Simulation summary

- VWMo [P3m1], (01-12) surface: r2SCAN E$_{surf}$ 3.43 J m-2
- ZrHfScN$_3$(110) surface [I4mm]: r2SCAN E$_{surf}$ 1.60 J m-2
- HgPt$_2$Sb(120) surface [Pbcm]: r2SCAN E$_{surf}$ 0.83 J m-2
- NaYZn2Te4 [P-3m1], (01-13) surface: r²SCAN+rVV10 E$_{surf}$ 0.47 J m-2
- CdIn [I41/a], (321) surface: r2SCAN E$_{surf}$ 0.43 J m-2
- wurtzite GaP(10-10) surface: r2SCAN E$_{surf}$ 0.78 J m-2; vs observed: GaP (zinc-blende, F-43m): surface energy 1.9 J/m² ((110) face)
- Mg6Pt5H7 [C2/m], (40-1) surface: r2SCAN E$_{surf}$ 0.81 J m-2
- HgP$_2$(111) surface [Pna2$_1$]: r2SCAN (remark: may be polar) E$_{surf}$ 0.52 J m-2
- InGa4Al5Sb8As2 [P2], (102) surface: r2SCAN E$_{surf}$ 0.61 J m-2
- Ga$_8$Sr$_4$Ge$_{15}$(111) surface [I-42m]: r²SCAN+rVV10 (remark: may be polar) E$_{surf}$ 1.00 J m-2
- TlAu$_2$Na(001) surface [Pmma]: r2SCAN E$_{surf}$ 0.34 J m-2
- ordered In$_{0.5}$Al$_{0.5}$Sb(101) surface [I-42d]: r²SCAN+rVV10 E$_{surf}$ 0.75 J m-2